Computed values

We ran PET-OMat-S (machine-learned potential) on D019 Fe3Ga (+1.6% uniaxial strain along [0001], other dimensions held) and found that its total energy per atom referenced to zero strain is 2.256 meV atom⁻¹ and its σ (uniaxial, tension positive) is 3.699 GPa.

When rhombohedral KNbO3 (R3m) (+4.5% uniaxial strain along [11-20], other dimensions held) is calculated with PET-MAD-S 1.6 (machine-learned potential), the total energy per atom referenced to zero strain is 14.32 meV atom⁻¹ and the σ (uniaxial, tension positive) is 7.239 GPa.

We ran MACE-MPA-0 (machine-learned potential) on Pd2CuSn4 (R-3m, rhombohedral) (-0.8% biaxial strain in the (10-10) plane) and found that its total energy per atom referenced to zero strain is 0.599 meV atom⁻¹ and its average in-plane stress (tensile positive) is -0.563 GPa.

When anatase TiO2 (I41/amd, tetragonal) (-0.75% uniaxial strain along [100]) is calculated with GFN1-xTB (tight binding), the total energy per atom referenced to zero strain is 0.173 meV atom⁻¹ and the σ (uniaxial, tension positive) is -0.633 GPa.

When Ta2WO8 (Cm) (+2.25% biaxial strain in the (001) plane, other dimensions held) is calculated with r²SCAN, the total energy per atom referenced to zero strain is 24.55 meV atom⁻¹ and the average in-plane stress (tensile positive) is 11.86 GPa.

We ran PET-OMat-S (machine-learned potential) on SbRh3 (Pm-3m, cubic) (+1.2% biaxial strain in the (001) plane) and found that its total energy per atom referenced to zero strain is 4.066 meV atom⁻¹ and its average in-plane stress (tensile positive) is 3.531 GPa.

We ran PBEsol on InB4NAs4 (R3m) (+2.4% biaxial strain in the (10-10) plane) and found that its total energy per atom referenced to zero strain is 15.32 meV atom⁻¹ and its average in-plane stress (tensile positive) is 6.944 GPa.

When ordered In0.5Al0.5N (R-3m, rhombohedral) (+1.6% biaxial strain in the (11-20) plane, other dimensions held) is calculated with PET-MAD-S 1.6+D3(BJ) (machine-learned potential), the total energy per atom referenced to zero strain is 8.829 meV atom⁻¹ and the average in-plane stress (tensile positive) is 8.253 GPa.

When TeAsCl (P63mc, hexagonal) (+2.4% uniaxial strain along [1-100]) is calculated with rVV10, the total energy per atom referenced to zero strain is 2.732 meV atom⁻¹ and the σ (uniaxial, tension positive) is 1.315 GPa.

We ran PBEsol on In5Al2As4P3 (R3m) (+2.25% shear strain between [1-100] and [0001]) and found that its total energy per atom referenced to zero strain is 1.121 meV atom⁻¹ and its shear stress τ is 0.632 GPa.

We ran PET-OMat-S (machine-learned potential) on CdZn3Se3Te (Pmm2, orthorhombic) (+2.4% uniaxial strain along [010], other dimensions held) and found that its total energy per atom referenced to zero strain is 3.868 meV atom⁻¹ and its σ (uniaxial, tension positive) is 1.901 GPa.

When β1-Cu3Al (+2% biaxial strain in the (111) plane) is calculated with EAM (force field), the total energy per atom referenced to zero strain is 7.406 meV atom⁻¹ and the average in-plane stress (tensile positive) is 4.350 GPa.

We ran r²SCAN on K3In2Br5 (I4/mmm, tetragonal) (+2.25% shear strain between [110] and [001]) and found that its total energy per atom referenced to zero strain is 0.201 meV atom⁻¹ and its shear stress τ is 0.080 GPa.

When InGa6P7 (R3m, rhombohedral) (+2% biaxial strain in the (0001) plane) is calculated with MACE-MPA-0 (machine-learned potential), the total energy per atom referenced to zero strain is 8.147 meV atom⁻¹ and the average in-plane stress (tensile positive) is 2.925 GPa.

When Ag2Cu2TiTe4 (I-42m) (-0.75% biaxial strain in the (001) plane) is calculated with r²SCAN, the total energy per atom referenced to zero strain is 0.578 meV atom⁻¹ and the average in-plane stress (tensile positive) is -0.479 GPa.

We ran AM05 on SrCaNI (P-3m1, trigonal) (-1.5% biaxial strain in the (0001) plane, other dimensions held) and found that its total energy per atom referenced to zero strain is 4.538 meV atom⁻¹ and its average in-plane stress (tensile positive) is -2.067 GPa.

We ran mBEEF on MgCd3S4 (R3m) (-4.5% biaxial strain in the (10-10) plane) and found that its total energy per atom referenced to zero strain is 29.38 meV atom⁻¹ and its average in-plane stress (tensile positive) is -3.962 GPa.

When GaAl2P2Sb (I-4m2) (-3.6% uniaxial strain along [001], other dimensions held) is calculated with r²SCAN, the total energy per atom referenced to zero strain is 11.43 meV atom⁻¹ and the σ (uniaxial, tension positive) is -4.370 GPa.

When PbSe2 (I4/mcm, tetragonal) (+0.75% uniaxial strain along [100]) is calculated with PET-OMAD-S (machine-learned potential), the total energy per atom referenced to zero strain is 0.194 meV atom⁻¹ and the σ (uniaxial, tension positive) is 0.294 GPa.

We ran AM05 on MgO2 (Pa-3, cubic) (+1.5% uniaxial strain along [001]) and found that its total energy per atom referenced to zero strain is 1.239 meV atom⁻¹ and its σ (uniaxial, tension positive) is 3.095 GPa.

When alpha-PbO (P4/nmm) (-1.5% biaxial strain in the (110) plane) is calculated with r2SCAN+rVV10, the total energy per atom referenced to zero strain is 2.808 meV atom⁻¹ and the average in-plane stress (tensile positive) is -1.569 GPa.

When BeZnTe2 (Pmn21, orthorhombic) (+2.4% uniaxial strain along [001]) is calculated with r²SCAN, the total energy per atom referenced to zero strain is 2.773 meV atom⁻¹ and the σ (uniaxial, tension positive) is 1.482 GPa.

When Cu2Sc2STe3 (C2, monoclinic) (+1.5% biaxial strain in the (100) plane, other dimensions held) is calculated with optPBE-vdW, the total energy per atom referenced to zero strain is 3.374 meV atom⁻¹ and the average in-plane stress (tensile positive) is 1.550 GPa.

When HfSeH2 (R-3m) (-3% biaxial strain in the (0001) plane) is calculated with rev-vdW-DF2, the total energy per atom referenced to zero strain is 19.51 meV atom⁻¹ and the average in-plane stress (tensile positive) is -8.575 GPa.

We ran PET-MAD-S 1.6 (machine-learned potential) on SrMgPtGe2 (I-4m2, tetragonal) (+0.75% biaxial strain in the (001) plane) and found that its total energy per atom referenced to zero strain is 0.782 meV atom⁻¹ and its average in-plane stress (tensile positive) is 0.800 GPa.

When Cs2GeF2Cl4 (I4/mmm, tetragonal) (+1% biaxial strain in the (001) plane) is calculated with SevenNet-l3i5 (machine-learned potential), the total energy per atom referenced to zero strain is 0.157 meV atom⁻¹ and the average in-plane stress (tensile positive) is 0.082 GPa.

When Mg2HfO4 (C2/m) (-2.25% biaxial strain in the (100) plane, other dimensions held) is calculated with PBEsol, the total energy per atom referenced to zero strain is 14.07 meV atom⁻¹ and the average in-plane stress (tensile positive) is -8.188 GPa.

When Al4NSb3 (I-42m) (+1.5% uniaxial strain along [110]) is calculated with r2SCAN-L, the total energy per atom referenced to zero strain is 1.533 meV atom⁻¹ and the σ (uniaxial, tension positive) is 1.501 GPa.

We ran vdW-DF-cx on 3R-MoSe2 (R3m) (-1.2% biaxial strain in the (0001) plane) and found that its total energy per atom referenced to zero strain is 4.058 meV atom⁻¹ and its average in-plane stress (tensile positive) is -2.748 GPa.

When ScZrTaO6 (P42nm, tetragonal) (-2.4% biaxial strain in the (001) plane) is calculated with r2SCAN+rVV10, the total energy per atom referenced to zero strain is 16.66 meV atom⁻¹ and the average in-plane stress (tensile positive) is -9.407 GPa.

We ran LDA on PoCl (C2/m) (+2.25% biaxial strain in the (001) plane) (remark: doubtful: it relaxed to a cell whose proportions differ from the given one's by over 8%) and found that its total energy per atom referenced to zero strain is 5.935 meV atom⁻¹ and its average in-plane stress (tensile positive) is 1.371 GPa.

When Y2Ge2O7 (C2/m, monoclinic) (+2% biaxial strain in the (001) plane) is calculated with r²SCAN, the total energy per atom referenced to zero strain is 6.188 meV atom⁻¹ and the average in-plane stress (tensile positive) is 3.477 GPa.